formula	symmetry	system	method	remark	result
Ti2AlC MAX phase	P6_3/mmc, no. 194	-	PBEsol+U	-	DOS within ~0.4 eV of EF 0.371 states/eV per atom
MgHf3Pd12	P4/mmm	-	DFT-r2SCAN	doubtful	DOS within ~0.4 eV of EF 0.356 states/eV per atom
Y5Te	P4/mmm, no. 123	Te-site Br (BrTe), 1 out of 4	optB88-vdW	-	DOS within ~0.4 eV of EF 1.351 states/eV per atom
K2NbRuO6	Fm-3m	neutral K vacancy, 30-atom cell	DFT-HSE06	-	DOS within ~0.4 eV of EF 0.367 states/eV per atom
Sc6RuSe2	P-62m, no. 189	-	LDA (VWN)	-	DOS within ~0.4 eV of EF 1.016 states/eV per atom
CaZn2	P6_3/mmc, no. 194	-	r2SCAN+D3(BJ)	-	DOS within ~0.4 eV of EF 0.415 states/eV per atom
Sc2ZrZn	P4/mmm, no. 123	-	DFT-r2SCAN	-	DOS within ~0.4 eV of EF 0.968 states/eV per atom
Sn6GeSi5	Pm	Al substituting for Sn (site 3 of 6), 1 in 12	SCAN	-	DOS within ~0.4 eV of EF 0.137 states/eV per atom
Hf3Si	Pm-3n, no. 223	Hf-site Ta (TaHf), 1 out of 24	DFT-r2SCAN	-	DOS within ~0.4 eV of EF 1.012 states/eV per atom
Ti3Mn2	P4/mmm	-	BEEF-vdW	-	DOS within ~0.4 eV of EF 1.256 states/eV per atom; electron spin polarization in an energy window around EF -22.42 %; highest spin moment of any atom 0.885 Bohr magnetons
SnSi5C4Ge2	Pmm2, no. 25	-	HSEsol	-	DOS within ~0.4 eV of EF 0.082 states/eV per atom
Ta6CrRu	I4/mmm, no. 139	Ru-site Mn (MnRu), 1 out of 4	DFT-HSE06	-	DOS within ~0.4 eV of EF 0.586 states/eV per atom
MgY2Ag5	I4/mmm	-	DFT (LDA)	-	DOS within ~0.4 eV of EF 0.552 states/eV per atom
YPdZnGe2	I-4m2	Si substituting for Ge, 1 in 10	DFT-r2SCAN	-	DOS within ~0.4 eV of EF 0.206 states/eV per atom
PbTe2	I4/mcm	-	DFT-r2SCAN	-	DOS within ~0.4 eV of EF 0.113 states/eV per atom
W2Ag2CuAl3	P4mm, no. 99	W-site Zr (ZrW) (next to 4 Ag, 4 Al and 4 Cu), 1 out of 8	GAM	-	DOS within ~0.4 eV of EF 0.633 states/eV per atom
Zr2FeNi9	P4/mmm	-	SOGGA11	-	DOS within ~0.4 eV of EF 0.600 states/eV per atom; electron spin polarization in an energy window around EF -23.32 %; highest spin moment of any atom 2.948 Bohr magnetons
Ba4As	Pm-3m, no. 221	As-site Ge (GeAs), 12.5% Ge doping	DFT-r2SCAN	-	DOS within ~0.4 eV of EF 1.012 states/eV per atom
Y2RhSi2	C2/m	Ag substituting for Rh, 1 in 6	WC	-	DOS within ~0.4 eV of EF 0.635 states/eV per atom
WP2	C2/m	Cd substituting for W, 1 in 12	HSE03	-	DOS within ~0.4 eV of EF 0.245 states/eV per atom
PdCu6Zn	P-6m2, no. 187	Zn-site Sn (SnZn), 1 out of 6	optB88-vdW	-	DOS within ~0.4 eV of EF 0.307 states/eV per atom
Ba2AuIn3Al4	P-4m2, no. 115	-	GAM	-	DOS within ~0.4 eV of EF 0.373 states/eV per atom
Ni3InSn2	P6/mmm, no. 191	neutral vacant In site (VIn), 36 atoms/cell	BEEF-vdW	-	DOS within ~0.4 eV of EF 0.526 states/eV per atom
Sc6IrTe2	P31m, no. 157	-	DFT-r2SCAN	-	DOS within ~0.4 eV of EF 0.958 states/eV per atom
Pd2B	Pnnm, no. 58	Pd-site In (InPd), 1 out of 16	DFT-HSE06	-	DOS within ~0.4 eV of EF 0.188 states/eV per atom
TiCu2Al	Fm-3m	-	vdW-DF3-opt1	-	DOS within ~0.4 eV of EF 0.454 states/eV per atom
W2SeTe3	-	sheet	DFT-HSE06	-	DOS within ~0.4 eV of EF 0.124 states/eV per atom
Zr2PbO2	I4/mmm, no. 139	-	r2SCAN+rVV10	-	DOS within ~0.4 eV of EF 0.420 states/eV per atom
Zr2MoN3	C2/m, no. 12	-	DFT-r2SCAN	-	DOS within ~0.4 eV of EF 0.302 states/eV per atom
NbPd14Ag	P4/mmm	-	DFT-r2SCAN	-	DOS within ~0.4 eV of EF 1.013 states/eV per atom
Ni3CoPt2	Pm, no. 6	-	DFT-PBEsol	-	DOS within ~0.4 eV of EF 1.325 states/eV per atom; electron spin polarization in an energy window around EF -51.64 %; highest spin moment of any atom 1.887 Bohr magnetons; formation energy referenced to the P2/m phases of NiPt and NiCo -2.803 meV/atom
CrFeIr2	Pmm2, no. 25	neutral vacant Cr site (VCr), 32 atoms/cell	DFT-PBEsol	doubtful: the cells may be in different spin or electronic states, so their differences needn't come from the stated change	DOS within ~0.4 eV of EF 0.934 states/eV per atom